| compound | space group | case | theory | lattice thermal conductivity within one 100 nm grain (a) [W/(m K)] | lattice thermal conductivity within one 100 nm grain (b) [W/(m K)] | lattice thermal conductivity within one 100 nm grain (c) [W/(m K)] |
|---|---|---|---|---|---|---|
| titanium triselenide (TiSe₃) | #11 | 300 K | r²SCAN+rVV10 | 2.3 | 5.3 | 0.46 |
| Au₇P₁₀I | #162 | 300 K | r²SCAN | 1.7 | 1.7 | 3.3 |
| BiHfIrO₆ | #163 | 300 K | r²SCAN | 1.8 | 1.8 | 1.9 |
| Y₂TeO₆ | #14 | 600 K | r²SCAN | 2.2 | 2.1 | 1.3 |
| Ti₂TeSe₆ | #12 | 300 K | r²SCAN+rVV10 | 1.5 | 3.0 | 1.3 |
| magnesium gallium selenide (MgGa₂Se₄) | #166 | 300 K | r²SCAN+rVV10 | 7.7 | 7.7 | 0.70 |
| Ge₃O₄ | #135 | 600 K | r²SCAN | 2.5 | 2.5 | 5.0 |
| Ba₂(CO₃)F₂ | #60 | 300 K | r²SCAN | 1.0 | 1.3 | 1.1 |
| Ga₂AlVO₆ | #15 | 600 K | r²SCAN+U | 5.0 | 6.0 | 7.6 |
| CaAlH5 | P21/c | at 600 K | r²SCAN | 2.5 | 2.4 | 2.8 |
| CoIn2SnO6 | R3 | at 300 K | r²SCAN+U | 5.4 | 5.4 | 5.0 |
| MgNi2AsO6 | P1 | at 300 K | r²SCAN+U | 9.2 | 9.3 | 8.4 |